## zincblende SiGe, B–vacancy defect pair (B_Si–V_Ge), chemically ordered alloy, total spin moment of 0 μ_B in the -1 charge state and 1 μ_B in the -2 charge state
HISS results
remark: the same atoms are lower as another defect; the spin is unsure; a lower electronic state was found; the pair isn't bound at some charges; such barriers missed their lab check, and real ones can be far lower
classical capture barrier from the configuration-coordinate curves (electron capture at charge -1): 0.00 eV
Marcus capture barrier (electron capture at charge -1): 0.00 eV